First-principles data

[r2SCAN+rVV10] α-cristobalite SiO2(101) with 4.9 single silanols per nm², band of the C-C stretch of CH3 bonded to C (mixed with the rock of CH3 bonded to C; skeletal bend at C bonded to three C and O; the higher in wavenumber of 2 such; 2 modes per cell) at the reacting site after the step O-HfCl3* + tBuOH → O-HfCl2(OtBu)* + HCl (earlier: HfCl4 binds at O-H and loses Cl as HCl), 1.6 nm² cell (remark: such values missed their lab check in r2SCAN+rVV10; the product may have lower forms): harmonic wavenumber (intensity-weighted mean) = 1263 cm-1